First-principles data

When the ligand transfer F* + WCl6 → Cl* + WFCl5, which hands Cl to a top Li atom (originally bonded to 5 F) on LiF(100) (1.18 nm² cell) is calculated with r2SCAN+rVV10, the Bader atomic charge of the reacting fluorine atom in the transition-state structure is -0.71 e, the Bader atomic charge of the reacting tungsten atom in the transition-state structure is 2.63 e and the Bader atomic charge of the reacting chlorine atom in the transition-state structure is -0.62 e.